Calculations on an aluminum–fluorine defect pair (Al_Ge–F_O) in hexagonal germanium(IV) oxide (charge -1, spin 1/2, about C1 symmetry, nucleus: Ge with 3 O at 1.79 Å, with the most spin) with PBEsol on HSE06 geometries (remark: this charge is never the stable one) yield a quadrupole coupling eQVzz/h of ⁷³Ge of 13.8 MHz and a net spin on the atom (in its Voronoi cell) of 0.396 electrons.